DFT results

Ba2Bi (I4/mmm), neutral missing barium atom (v(Ba)) (8-fold site), supercell size: 30 atoms | r²SCAN | mean outward NN displacement Δr around the defect -0.153 Å | largest host-atom relaxation distance 0.455 Å